First-principles data

We ran RPBE on Mg diffusion along the (11-21)[1-100] symmetric tilt grain boundary in hcp Ru (remark: the same calculation in r2SCAN missed its lab check) and found that its energy of the substitutional Mg above the most stable state of Mg there is 0.00 eV and its energy of the pair of substitutional Mg and a vacancy on Ru sites above the most stable state of Mg there is 1.51 eV.
We ran GGA-PBEsol on Mg diffusion along the Σ11 symmetric tilt grain boundary of fcc Ir with boundary plane (113) and tilt axis [1-10] (remark: the same calculation in r2SCAN missed its lab check) and found that its energy of the substitutional Mg above the most stable state of Mg there is 0.00 eV and its energy of the pair of substitutional Mg and a vacancy on Ir sites above the most stable state of Mg there is 1.12 eV.